Simulation summary

Crystal  System  Theory  Remark  Result
missing oxygen atom in amorphous In-Ga-Zn oxide with In, Ga and Zn in the atomic ratio 3:1:2  number of atoms: 168, sample index: 4, Fermi level: CBM, reference: ½O2  DD-PBE0  a learned potential made the glass; not checked against measurements; corrected for the glass's own relaxation  formation energy of the energetically most favourable site, charge +2 1.94 eV; formation energy of the energetically most favourable site, charge 0 1.83 eV
bare wurtzite ZnO(10-10)  reaction Hf(NMe2)4 → Hf(NMe2)3* + NMe2* (dissociative adsorption), 1.34 nm² cell  RPBE//r2SCAN+rVV10  r2SCAN+rVV10 missed its lab check on barriers; a higher saddle may lie on the way; crowded by its periodic images; the saddle covers only a later part of the step  activation barrier from the adsorbed state -0.02 eV; E_TS − E(separated reactants) -0.41 eV; backward reaction barrier 0.23 eV